DFT results

When the (100) surface of half-Heusler TiRhSb is calculated with r2SCAN+rVV10, the E_surf is 2.1 J/m2.

When the (10-12) surface of CsLuTe2 [No. 164] is calculated with r2SCAN+rVV10, the E_surf is 0.4 J/m2.

When the (151) surface of HfSi2 [No. 65] is calculated with r2SCAN, the E_surf is 1.4 J/m2.

When the (110) surface of YScPd2 [No. 225] is calculated with r2SCAN+rVV10, the E_surf is 1.3 J/m2.

When the (01-13) surface of Cd3Br2 [No. 164] is calculated with r2SCAN+rVV10 (remark: perhaps lowered by a distortion), the E_surf is 0.1 J/m2.

We ran PBE on the (111) surface of CrB-type LuGa and found that its E_surf is 1.1 J/m2.

When the (100) surface of CsCl-type YAl is calculated with r2SCAN+rVV10, the E_surf is 1.6 J/m2.

When the (01-13) surface of K2BaPo2 [No. 164] is calculated with r2SCAN+rVV10, the E_surf is 0.3 J/m2.